Task: estimate the PBEsol result for the (001) facet of Nb2Ta (I4/mmm) (9.8 Å thin film).
Answer: vacuum work function 3.74 eV

Q: What does HSE06 give for the (010) facet of AsGa2InN2 (Imm2) (7.3 Å thin film)?
A: The vacuum work function is 3.76 eV.

Task: estimate the r2SCAN result for a film, in (11-20) orientation, of CaLa2P (slab thickness of about 8 Å, surface indexed in the ordered cell).
Answer: vacuum work function 2.76 eV

Q: What does HSE06 give for the (100) facet of AlCuFe (P4/nmm) (7.3 Å thin film)?
A: The vacuum work function is 3.80 eV.

Q: What does PBEsol give for the (110) facet of Hf2PtV (P4/mmm) (6.9 Å thin film) (remark: doubtful)?
A: The vacuum work function is 4.19 eV.

Q: What does LDA give for the (110) surface of MgZrIrAl (F-43m) (4.5 Å film)?
A: The vacuum work function is 3.95 eV.

Task: estimate the PBEsol result for the (10-10) facet of Co3Fe2Ge (P-3m1) (6.9 Å thin film).
Answer: vacuum work function 4.53 eV

Task: estimate the HSE06 result for the (001) surface of Ti2Mo (I4/mmm) (9.4 Å film).
Answer: vacuum work function 3.44 eV

Task: estimate the PBEsol result for the (11-20) facet of BaInRh2 (R-3m) (11.5 Å thin film).
Answer: vacuum work function 3.43 eV

Task: estimate the PBEsol result for the (10-10) facet of Hg (P63/mmc) (11.0 Å thin film).
Answer: vacuum work function 4.61 eV
When Hg (solid, R-3m) is measured, the work function is 4.43 eV (polycrystal, 173 K).

Q: What does HSE06 give for the (110) facet of CaMgY2 (P4/mmm) (7.9 Å thin film)?
A: The vacuum work function is 3.08 eV.

Q: What does HSEsol give for a (11-20) film of Sc2SnN (about 10 Å thick (on the ordered crystal's own axes))?
A: The vacuum work function is 3.05 eV.

Q: What does TM give for the (110) facet of GeMoSi (P4/mmm) (9.2 Å thin film)?
A: The vacuum work function is 4.25 eV.

Q: What does LDA give for the (110) facet of AuMgSr2 (P4/mmm) (10.8 Å thin film)?
A: The vacuum work function is 2.83 eV.

Q: What does PBEsol give for the (100) facet of perovskite O3RhSm (5.7 Å thin film)?
A: The vacuum work function is 4.34 eV.

Q: What does PBEsol give for a film, in (11-20) orientation, of NiSn (about 14 Å thick, with antimony in place of the outermost tin)?
A: The vacuum work function is 4.71 eV.

Task: estimate the WC result for the (100) facet of BaCaGe (Pnma) (8.5 Å thin film).
Answer: vacuum work function 2.85 eV

Task: estimate the LDA result for a film, in (100) orientation, of BiIn2Sr (thickness t ≈ 10 Å (ordered-cell indices), Tl substitution at the outermost In sites).
Answer: vacuum work function 3.32 eV

Task: estimate the HSE06 result for the (010) facet of MoSiTa (Ima2) (12.0 Å thin film).
Answer: vacuum work function 3.81 eV

Task: estimate the mBEEF result for the (111) facet of Co3Ni (Pm-3m) (6.0 Å thin film).
Answer: vacuum work function 4.88 eV

Q: What does PBEsol give for a film, in (100) orientation, of CaPd2Sn (slab thickness of about 8 Å, surface indexed in the ordered cell)?
A: The vacuum work function is 3.39 eV.

Task: estimate the TASK result for the (100) facet of PdRb2Se2 (Immm) (3.8 Å thin film).
Answer: vacuum work function 3.07 eV

Q: What does r2SCAN+D4+SOC give for a sheet of Bi3Te4 (R-3m) (1 layer)?
A: The vacuum work function is 4.62 eV.

Q: What does r2SCAN+rVV10 give for the (100) facet of Ni2Si2Zr (I4/mmm) (7.5 Å thin film)?
A: The vacuum work function is 4.69 eV.